r²SCAN+SOC predicts that Sc₄AsP₂S [Cmmm] (remark: doubtful: it includes the strain energy of another functional's geometry) has an energy of mixing ΔE_mix (reference states: Sc₄As₃S and Sc₄P₃S, both in space group Cmmm) of 7.902 meV atom⁻¹.